Simulation summary

Pb₄Sn₂TaAsO₁₃(010) surface [No. 31]; r²SCAN; ionization energy 6.08 eV
ZrMo2N4 [Cc], (010) surface; r²SCAN; ionization energy 4.88 eV
MgZn2O3 [P3m1], (11-20) surface; r²SCAN; ionization energy 5.80 eV
LiGa2PS2 [Cmc21], (010) surface; r²SCAN; ionization energy 5.35 eV
orthorhombic ZnSiN₂(110) surface; r²SCAN; ionization energy 5.03 eV
β-BiI(201̄) surface [No. 12]; r²SCAN+rVV10; ionization energy 5.48 eV
In₂Ga₃O₇(001) surface [No. 11]; r²SCAN; ionization energy 4.88 eV
AlSb(110) surface; r²SCAN+rVV10; ionization energy 5.09 eV; vs experiment: ionisation energy 5.22 eV (single crystal, (110) face, 2e+17 carriers per cm³, 300 K, p-type, photoemission threshold)
CsCuO(O₂) [No. 14], (111) face; r²SCAN+U; ionization energy 4.34 eV
monoclinic La₂NiMnO₆(112) surface; r²SCAN+U; ionization energy 5.91 eV
In16O17 [I-4m2], (001) surface; r²SCAN; ionization energy 6.47 eV
K2MgS2 [Ibam], (010) surface; r²SCAN; ionization energy 4.05 eV